Crystal	Symmetry	System	Functional	Remark	Result
α-quartz SiO2	P3221	interstitial F next to interstitial H, charge 0, C1 symmetry	RPBE at r2SCAN's lattice	-	H-O bond distance at the defect in the 72-site cell with one k-point 0.977 Å; hydrogen–oxygen contact distance to the closest acceptor in front of the defect's H (supercell of 72 sites, single-k-point sampling) 2.06 Å; F-Si bond distance at the defect in the 72-site cell with one k-point 1.633 Å
B-Nb$_{2}$O$_{5}$	C2/c, #15	point defect Cr$_\text{Nb}$	DD-RSH-CAM	-	d$_{NN}$(Cr–O) at q = -2 1.92 Å; distance of the Cr atom from the lattice site, charge -2 0.19 Å; d$_{NN}$(Cr–O) at q = -3 1.97 Å; distance of the Cr atom from the lattice site, charge -3 0.15 Å
Ru(0001) with a (2×2) overlayer of 0.25 ML O in hcp hollow sites	-	tetrakis(ethylmethylamido)hafnium adsorbed, in-plane cell area 1.01 nm²	r2SCAN+rVV10	not checked against measurements; crowded by its periodic images	E$_{ads}$ of the molecule (negative = bound) -3.12 eV
monoclinic HfO$_{2}$	-	V$_\text{O}$-C$_\text{O}$ complex, ground-state configuration in each charge state	DD-r2SCAN	not checked against measurements	relaxation volume in charge state -2 with the Fermi level at the valence band maximum 8.5 Å3; V$_{rel}$ (q = -2, E$_{F}$ = CBM) 6.0 Å3; biaxial strain coefficient of the formation energy ((001) plane, tensile strain positive) in charge state -2, Fermi energy at the valence-band maximum -117 meV/%; strain derivative of the defect formation energy under uniaxial tension along [100], charge state -2, Fermi level at the VBM -148 meV/%
c-boron nitride	-	zinc atom occupying a boron lattice site, global-minimum configuration found for each charge state	HSE06	not checked against measurements	charge-state transition level (−1/0) referenced to the VBM 0.84 eV; ∂(ε(0/-1) − E$_{VBM}$)/∂P 2 meV/GPa; pressure coefficient of E$_{C}$ − ε(0/-1) 1 meV/GPa
substrate-free ZrO$_{2}$ film 8 cation layers thick, cut parallel to the (112) plane of the tetragonal P42/nmc crystal	-	indexed with a = 3.6 Å, b = 3.6 Å, c = 5.2 Å, coverage of 3 HCl per 37 Å² on each surface	PBEsol on r2SCAN+rVV10 geometries	not checked against measurements; it may have no barrier to the lower form; only metastable	surface energy (mean of both faces, relative to the crystal and free HCl at 0 K) -0.43 J/m^2; ΔE vs. bulk m-phase (P21/c) and free HCl at 0 K -46.6 meV per cation; energy of adsorption on the initially bare film, per HCl (negative when energetically favoured) -1.558 eV
dissociation of CNH* into NH* and C* on Mo/N-terminated β-Mo$_{2}$N(001)	-	-	harmonic transition-state theory on RPBE//rev-vdW-DF2	the saddle has no imaginary mode on a rigid slab	log10(k$_{rev}$/s⁻¹) at 300 °C, per site at unit coverages -8.4
SiI$_{4}$ on a tetragonal MoSi$_{2}$(110) surface terminated by both Mo and Si atoms	-	-	rev-vdW-DF2	this method missed its lab check	adsorbate binding energy (negative = attractive) -3.22 eV; formation energy relative to HI(g), SiH$_{4}$(g) and H$_{2}$(g) -5.89 eV
low-density amorphous InGaZnO$_{4}$ (4.75 g/cm³)	-	In atom (bonded to 5 O; 3.82 Å from the defect) at an O vacancy (charge +2; the missing O was bonded to 2 In and 1 Ga; nearest metals In at 1.9 Å, In at 2.5 Å, Ga at 2.7 Å, Ga at 3.4 Å and In at 3.8 Å)	LAK on r2SCAN geometries	such values missed their lab check, which had only other elements; a learned potential made the glass	¹¹⁵In quadrupolar coupling constant C_Q 71 MHz
MnP-type PdSi(010) with one F adatom per surface cell	-	137 Å² surface supercell	r2SCAN	-	mean Si–F bond distance across the interface between added atoms and substrate 1.61 Å
B-O bond-breaking reaction in wet etching of borosilicate glass (modeled as a B(OH)$_{2}$-OSi(OH)$_{3}$ cluster) by aqueous H$_{2}$SO$_{4}$	-	microsolvated by 3 additional H2O, c(preassociated etchant) = 1 mol/L, competing associative path, not the lowest path found	ωB97M-V/SMD//B3LYP-D4	this method missed its lab check	Δ‡G at 25 °C (greatest increase from the reactants or any preceding local minimum) 60.7 kJ/mol
hydrogenated amorphous silicon, with 10% H (modelled as H12Si108)	-	one H2O molecule, at one cell's bottleneck, in a ring of 10 Si atoms, centred 1.92 Å from the nearest atom of the undisturbed glass, closest contact O to Si 1.86 Å	r2SCAN on r2SCAN+rVV10 geometries	not checked against measurements; a learned potential made the glass; for the intact gas, which may also react with the glass; the gas is partly an ion, which semilocal DFT favours; a lower path may be missing	bottleneck energy of the easiest permeation path through the glass, relative to the permeant in vacuum 3.44 eV; bottleneck energy of the easiest diffusion path through the glass, relative to the most stable site 3.79 eV
Zr + La system (two neutral atoms in free space)	-	lowest state identified, spin-unrestricted SCF	scalar-relativistic r2SCAN	-	total spin squared ⟨S²⟩ at an interatomic distance of 0.8 Å 0.78; total spin squared ⟨S²⟩ at an interatomic distance of 0.9 Å 0.79; total spin squared ⟨S²⟩ at an interatomic distance of 1 Å 0.77; total spin squared ⟨S²⟩ at an interatomic distance of 1.1 Å 0.76; total spin squared ⟨S²⟩ at an interatomic distance of 1.2 Å 3.76; total spin squared ⟨S²⟩ at an interatomic distance of 1.3 Å 3.76
Ta(NH)* + CH$_{3}$OH* formation from Ta(CH$_{3}$OH)(NH)* on the (10$\bar{1}$1) plane of ε-TaN with a terminating N layer	-	-	r2SCAN+rVV10//rev-vdW-DF2	this method puts whole depositions too far uphill	reaction energy with each species adsorbed separately -0.15 eV
vacancy-compensated Mg-doped Pca2₁ HfO$_{2}$, Mg on 6.25% of cation sites and vacancies on 3.12% of O sites	-	(001) epitaxial film, +2% biaxial strain, alloy modeled by one Hf$_{30}$Mg$_{2}$O$_{62}$ SQS	HSE06 on r2SCAN+rVV10 geometries	not checked against measurements	theoretical E$_{g}$ (counting any defect levels) 5.41 eV
post-perovskite NaIrO$_{3}$	-	r2SCAN-optimized geometry with lattice parameters a < c < b	PBEsol + Boltzmann transport with a constant mean free path	the same calculation in r2SCAN missed its lab check; so anisotropic that a polycrystal's value can lie far from the mean; numerically unsure, as it hardly conducts in one direction	low-field ordinary Hall constant at 295 K for a field applied along the a direction (positive if hole-like) -5.70 ×10⁻¹⁰ m³/C; ordinary R$_{H}$ (B ∥ b, B → 0, 295 K) -1.67 ×10⁻¹⁰ m³/C; R$_{H}$ (ordinary, B → 0, B ∥ c, T = 295 K, negative if electron-like) 0.072 ×10⁻¹⁰ m³/C; direction-averaged ordinary low-field Hall coefficient R$_{H}$ at 295 K (negative for electrons) -2.43 ×10⁻¹⁰ m³/C
N at O's lattice site in an m-HfO$_{2}$(010) stack between Mo(110) electrodes	-	interface 1, m-HfO$_{2}$ side, 9.7 Å from the electrode's surface plane, site bonded to 3 Hf, 9.4×10¹³ /cm²	LAK	one site in one model; not checked against measurements	defect formation energy at the electrode Fermi level, referenced to N$_{2}$ and O$_{2}$ molecules 3.68 eV
the reaction CCHCHCHCCHC* → CCHCHCHC* + CHC* on Ni(111)	-	-	harmonic transition-state theory on rev-vdW-DF2	this method missed its lab check on barriers	log10 k$_{fwd}$ (s⁻¹) at 200 °C 4.8; log10 k$_{fwd}$ (s⁻¹) at 300 °C 6.4; log10 k$_{fwd}$ (s⁻¹) at 400 °C 7.5; log10(k$_{rev}$/s⁻¹) at 300 °C, per site at unit coverages 2.9
amorphous In-Zn mixed oxide with a molar In-to-Zn ratio of 1:2	-	In atom (neighbours O at 2.05, 2.11, 2.15, 2.17 and 2.21 Å; nearest metal Zn at 2.99 Å; 2.37 Å from the defect) at an O vacancy (charge +2; the missing O was bonded to 3 In and 2 Zn; nearest metals Zn at 2.2 Å, In at 2.4 Å, In at 2.4 Å, Zn at 2.4 Å and In at 2.6 Å)	HSE06 ΔSCF on r2SCAN geometries	not checked against measurements; a learned potential made the glass; without the cell's charged background, about 0.2 eV higher per unit of positive charge	ΔBE(In 3d) relative to the In mean in the defect-free film 0.23 eV
the gas-phase reaction SnMe3(NSi2H6) → SnMe3 + NSi2H6	-	NSi2H6: disilylamido	CCSD(T)//PBE0-D3(BJ)	not checked against measurements	enthalpy of bond dissociation at 298 K 377.3 kJ/mol
the gas-phase reaction TeEt2 + NH3 → TeEt(NH2) + C2H6	-	-	ωB97M(2)//PBE0-D3(BJ)	not checked against measurements	ΔH(298 K) of reaction 18.4 kJ/mol
the 180° domain wall on (11-20) in wurtzite LiI	-	the armchair inversion boundary	r2SCAN+rVV10	not checked against measurements	DW energy 32.7 mJ/m²; activation energy per unit area for moving the entire domain wall one step 31.9 mJ/m²; electric field that suppresses the barrier to collective motion of the entire domain wall at 0 K 11 MV/cm; polarisation change across the domain wall 44.7 μC/cm²
Si(NCO)4 adsorbed on hydroxylated α-Al2O3(0001), with 15.3 bridging OH per nm²	-	coverage 0.73 per nm², intact	ωB97M-V//r2SCAN+rVV10	not checked against measurements	electronic adsorption energy ΔE$_{ads}$, exothermic negative -1.03 eV
gaseous BOF	-	name: fluorooxoboron	binary-encounter-Bethe (BEB) theory on Hartree-Fock orbitals with an ωB97M-V threshold	not checked against measurements	electron-impact ionisation rate coefficient for Maxwellian electrons at kT = 2 eV 2e-17 m³/s; electron-impact ionisation rate coefficient for Maxwellian electrons at kT = 3 eV 2.6e-16 m³/s; electron-impact ionisation rate coefficient for Maxwellian electrons at kT = 5 eV 2.5e-15 m³/s; electron-impact ionisation rate coefficient for Maxwellian electrons at kT = 10 eV 1.8e-14 m³/s
polar orthorhombic (Pca21) HfO2 with Se on 6.25% of the anion sites	-	stress-free, Hf32O60Se4 cell, uniform polarization reversal with oxygen crossing the cation planes, through Pbcm	PBEsol	the same calculation in r2SCAN+rVV10 missed its lab check; real films switch at far lower fields	ideal coercive field from the steepest point of the switching energy profile, forward 10.1 MV/cm; intrinsic coercive field from the maximum slope of the switching path, backward 10.3 MV/cm
NiSi2	Fm-3m	free-standing 0.62 nm thick (111) film, 6 atomic layers, both faces Si-terminated and cut 0.78 Å above the next Ni layer, 300 K, current along [1-21]	PBEsol on rescaled r2SCAN geometries	not checked against measurements; a slightly lower magnetic state may exist	width-normalized ballistic conductance 5.29 G₀/nm; ballistic electrical conductance divided by cross-section area 0.658 ×10¹⁵ S/m²; conductance per unit cross section relative to bulk in the ballistic limit 1.08; conductivity ratio σ/σ$_{bulk}$ assuming equal, constant relaxation times 0.972
Ge	-	point defect V$_\text{Ge}$, total magnetic moment 1 μB for q = -1 and 2 μB for q = -2, metastable configuration at q = -1	HISS	the spin is unsure; such values missed their lab check	photoluminescence linewidth at 0 K for recombination of a conduction-band electron with the defect in charge state -1 0.06 eV; PL FWHM (0 K, hole capture, initial charge -2) 0.08 eV
alpha-TeO$_{2}$	P4$_{1}$2$_{1}$2, #92	point defect Mo$_\text{Te}$	HSE06	-	d$_{NN}$(Mo–O) at q = +2 1.69 Å; distance of the Mo atom from the lattice site, charge +2 0.14 Å; d$_{NN}$(Mo–O) at q = 0 1.68 Å; distance of the Mo atom from the lattice site, charge 0 0.23 Å; d$_{NN}$(Mo–O) at q = -1 1.68 Å; distance of the Mo atom from the lattice site, charge -1 0.16 Å
dissociative electron capture by GeF$_{2}$(OH)$_{2}$ in the gas phase giving GeF$_{2}$(OH) + OH⁻	-	-	B2GP-PLYP-D3(BJ)//ωB97X-D3(BJ)	not checked against measurements	thermochemical threshold at 0 K 2.71 eV
V_O containing one H in a-Ga$_{2}$O$_{3}$	-	avg. over sites	HSE06 (relaxed in HSE06)	a learned potential made the glass; not checked against measurements	H incorporation energy per atom in the vacancy, referenced to H$_{2}$ gas, charge 0 when empty and +1 when filled, Fermi level at the CBM (negative is favorable) 0.28 eV; H incorporation energy per atom in the vacancy, referenced to H$_{2}$ gas, charge +2 when empty and +1 when filled, Fermi level at the CBM (negative is favorable) -1.29 eV
bare Cu(100)	-	ordered monolayer of the thiol C12H10S (R-SH → RS* + ½ H2, R = biphenyl-4-yl), 5.26 molecules per nm², 2 per cell	optB88-vdW on rev-vdW-DF2 geometries	this kind of calculation missed its lab check; without the metal adatoms that real thiolates bind; such changes were mostly too negative; noisy by about 0.05 eV	work function change upon coating -1.52 eV
gas-phase reaction Mo(NtBu)2(NMe2)2 → Mo(NtBu)2H(NMe2) + MeN=CH2	-	-	transition-state theory on PBE0-D3(BJ)	not checked against measurements	log10[k∞(200 °C)/s⁻¹] -8.8; log10[k∞(300 °C)/s⁻¹] -5.0; log10[k∞(400 °C)/s⁻¹] -2.3